Computed values

Crystal	Theory	Result
I-43d Bi4Ge3O12(110) on Fm-3m Ar(110)	r2SCAN+rVV10	ideal work of separation 0.130 J m-2; shortest interatomic distance across the interface 3.30 angstrom; interface dipole potential step ΔV 0.160 eV
P4/mmm SrNb4O6(001) on Fm-3m MgO(100)	r2SCAN+rVV10	shortest interatomic distance across the interface 2.17 angstrom; interface dipole potential step ΔV 0.206 eV
SrBi$_{2}$O$_{4}$ (100) on a Ta$_{3}$N$_{5}$ (001) substrate	r2SCAN+rVV10	ideal work of separation 1.15 J m-2; shortest interatomic distance across the interface 1.97 angstrom; interface dipole potential step ΔV -2.09 eV
CaCd$_{2}$P$_{2}$ (0001) on a MgO$_{2}$H$_{2}$ (0001) substrate	r2SCAN+rVV10	ideal work of separation 0.496 J m-2; shortest interatomic distance across the interface 2.39 angstrom; interface dipole potential step ΔV 1.94 eV